DFT results

According to r²SCAN, a 4H-SiC channel with an a-Ho₀.₆Ge₀.₄O₁.₇ dielectric (remark: a learned potential made the glass) has a mass density of the insulator of 6.813 g/cm3 and an insulator ε∞ of 3.388. According to r²SCAN, a-SiO₂/largely crystalline HfO₂ with a dipole layer of mixed oxide, 50% Ba plus 50% Po (remark: a learned potential made the glass) has an extra thickness of 3.160 angstrom and an energy difference ΔE per cation relative to the parent oxide crystal of -0.923 eV. At the r2SCAN+rVV10 level, a calcium(111)/hexagonal boron nitride (0001) stack shows a shortest interatomic distance across the interface of 3.89 angstrom and an interfacial dipole of 0.79 eV. At the r2SCAN+rVV10 with HSE06 band edges level, Pm-3m CoGa(110) on P21/c La2SiO5(100) (remark: this method failed a lab check: a barrier's change between two metals on one substrate) shows an n-type SBH of 2.85 eV and a p-type SBH of 3.39 eV. At the r2SCAN+rVV10 level, a Ba₃SnO(100)/ruthenium disulfide (100) stack shows a shortest interatomic distance across the interface of 3.02 angstrom and an interfacial dipole of -1.88 eV. At the r²SCAN level, C49-TiSi2 on Si(111), with segregated Se shows an interfacial energy γ of 1.16 J m⁻². According to r2SCAN+rVV10, Pm-3m ZrRu(100) on Fm-3m HgPo(100) has a work of separation (WoS) of 3.48 J m⁻², a shortest interatomic distance across the interface of 3.16 angstrom and a contact potential difference Φ(ZrRu) − Φ(HgPo) of -0.13 eV. According to r²SCAN, a PdCu/β-Ga₂O₃(010) Schottky contact has an interfacial energy γ of 2.11 J m⁻². At the r2SCAN+rVV10 with HSE06 band edges level, strontium cyanamide (011̄2)/hexagonal gallium nitride (112̄0) shows a barrier height for holes going from SrCN₂ to GaN of -0.31 eV and a barrier height for electrons going from GaN to SrCN₂ of 0.90 eV. At the r²SCAN level, an Y₅Ge₃/silicon(111) Schottky contact shows an interfacial energy γ of 0.16 J m⁻². According to r²SCAN, a platinum silicide/silicon(001) Schottky contact, with segregated Al has an interfacial energy γ of 0.63 J m⁻². According to r2SCAN+rVV10 with HSE06 band edges, the Co₂FeSi(110)/strontium titanate (110) interface (remark: this method failed a lab check: a barrier's change between two metals on one substrate) has an n-type SBH of 0.23 eV and a p-type SBH of 3.11 eV. At the r2SCAN+rVV10 with HSE06 band edges level, the LaPb₃(110)/lanthanum yttrium oxide (100) interface (remark: this method failed a lab check: a barrier's change between two metals on one substrate) shows an n-type SBH of 2.34 eV and a p-type SBH of 4.01 eV. At the r2SCAN+rVV10 level, I41/amd Zr9S2(001) on Pca21 ZrO2(100) (remark: this method failed a lab check: work of separation) shows a work of separation (WoS) of 2.79 J m⁻². At the r2SCAN with HSE06 band edges level, YGa2 on 6H-SiC(000-1) (remark: this method failed its lab check) shows an n-type SBH of 1.66 eV and a p-type SBH of 1.25 eV. At the r2SCAN+rVV10 with HSE06 band edges level, tetragonal zirconia(001)/tantalum oxynitride (100) shows a barrier height for holes going from ZrO₂ to TaON of -1.76 eV and a barrier height for electrons going from TaON to ZrO₂ of 0.86 eV. At the HSE level, Cu as an interstitial at the interface of SiO2 on Si(001), abrupt model (1.69×10¹⁴ per cm²) (remark: a nearly equal site gives another shift; an idealized interface; this method failed its lab check) shows an energy of segregation from the silicon interior to the interface of 0.13 eV. According to r2SCAN+rVV10, a ruthenium aluminide (100)/barium nickelate (112̄0) stack has a shortest interatomic distance across the interface of 1.82 angstrom and an interfacial dipole of 0.32 eV. According to r2SCAN+rVV10, a titanium disilicide (111) [Fddd]/lanthanum monotelluride (100) stack has a work of separation (WoS) of 1.46 J m⁻², a shortest interatomic distance across the interface of 2.95 angstrom and a contact potential difference Φ(TiSi₂) − Φ(LaTe) of 1.74 eV. At the r2SCAN+rVV10 with HSE06 band edges level, the Cu₃Au(111)/calcium carbonate (0001) interface (remark: this method failed a lab check: a barrier's change between two metals on one substrate) shows an n-type SBH of 4.22 eV and a p-type SBH of 2.91 eV. According to r2SCAN+rVV10 with HSE06 band edges, a vertical WSTe/HfSeS heterostructure of monolayers (remark: unreliable, as it has next to no gap; this method failed a lab check: barrier for holes) has a barrier height for holes going from HfSeS to WSTe of -1.275 eV. At the r2SCAN+rVV10 level, an orthorhombic strontium zirconate (010)/chromium nitride (100) stack shows a work of separation (WoS) of 2.67 J m⁻², a shortest interatomic distance across the interface of 2.06 angstrom and an interfacial dipole of -1.14 eV. According to HSE06+SOC, Hg0.6875Mg0.3125Se/ZnTe on ZnTe(110) has a barrier height for electrons going from Hg₀.₆₈₇₅Mg₀.₃₁₂₅Se to ZnTe of 1.775 eV, a barrier height for holes going from Hg₀.₆₈₇₅Mg₀.₃₁₂₅Se to ZnTe of -0.505 eV, a theoretical Eg(Hg₀.₆₈₇₅Mg₀.₃₁₂₅Se) of 0.719 eV and a theoretical Eg(ZnTe) of 1.989 eV. According to r2SCAN+rVV10, a lanthanum tristannide (110)/iridium triphosphide (110) stack has a shortest interatomic distance across the interface of 2.58 angstrom and an interfacial dipole of -1.03 eV. According to r2SCAN+rVV10 with HSE06 band edges, a vertical hafnium triselenide/WTeSe heterostructure of monolayers has a barrier height for electrons going from WTeSe to HfSe₃ of -0.703 eV. According to r²SCAN, a 4H-SiC channel with an a-Ta₀.₉Be₀.₁O₁.₄₃N₀.₆₁ dielectric (remark: a learned potential made the glass) has a mass density of the insulator of 7.499 g/cm3 and an insulator ε∞ of 4.977. At the r2SCAN+rVV10 level, a thorium mononitride (100)/lanthanum zirconate (110) stack shows a shortest interatomic distance across the interface of 2.13 angstrom and an interfacial dipole of 0.49 eV. At the r2SCAN+rVV10 level, a PtCoO₂(0001)/scandium aluminate (100) stack shows a shortest interatomic distance across the interface of 1.99 angstrom and an interfacial dipole of 0.41 eV. According to r²SCAN, a-HfO₂ covered by Al₃Mo (remark: a learned potential made the glass) has a metal work function after separation from the dielectric of 4.151 eV and an unrelaxed Wad of 1.788 J m⁻². According to r2SCAN+rVV10, a lanthanum oxychloride (001)/copper(100) stack (remark: an idealized interface; this method failed its lab check) has an inverse areal capacitance of the interface with ions held fixed of -0.4 m²/F and an EOT increase with ions held fixed of -0.1 angstrom. At the r2SCAN+rVV10 level, Immm V3B4(001) on R3c BiAlO3(11-20) shows a shortest interatomic distance across the interface of 1.83 angstrom. According to r2SCAN+rVV10 with HSE06 band edges, P63/mmc VP(10-10) on Pna21 MgSiN2(100) (remark: this method failed a lab check: a barrier's change between two metals on one substrate) has an n-type SBH of 3.18 eV and a p-type SBH of 2.41 eV.